Calculated properties

compound; space group; functional; remark; result
K2ReH9; P-62m; r2SCAN; signs depend on the cell's orientation; NLO coefficient d11 -0.06 pm/V
orthorhombic Ga2Se3; Imm2; r2SCAN; signs depend on the cell's orientation; "NLO coefficient d31 -46.5 pm/V; NLO coefficient d32 36.8 pm/V; NLO coefficient d33 -21.6 pm/V"
CaH4C4O6; C2221; r2SCAN; signs depend on the cell's orientation; NLO coefficient d14 -0.68 pm/V
AlSb; -; r2SCAN; signs depend on the cell's orientation; NLO coefficient d14 63.2 pm/V